First-principles data

With r2SCAN meta-GGA, we obtain for strontium titanium iron oxide (Sr2TiFeO6) (Fm-3m) (remark: doubtful: the run may have ended in a false, metastable or unconverged electronic or spin state) a net magnetization of 0.25 μB per atom.

With DFT-LDA, we obtain for VWS3Se (P3m1) a net magnetization of 0.10 μB per atom.

With DFT (PBE), we obtain for LiMnAsO4 (I-4) (-0.8% uniaxial strain along [001]) a net magnetization of 0.71 μB per atom.

With DFT (PBE), we obtain for intermetallic MnFePtNi (Pmm2) (ε_biax = +3% in the (010) plane) (remark: doubtful) a net magnetization of 0.00 μB per atom.